Computed values

We ran r2SCAN+rVV10 on TaI₃Br [C2/m] and found that its formation energy is -0.63 eV/atom.